Simulation summary

θ-TaN(0001) capped by a complete NH layer in place of the next N plane, reaction N-H* + Ta(NtBu)(NEtMe)3 → N-Ta(NtBu)(NEtMe)2* + HNEtMe (first ligand exchange), surface supercell of 0.89 nm²; r2SCAN+rVV10 (remark: its electronic state is in doubt); r(Ta-N), bond formed, in the product geometry 2.49 Å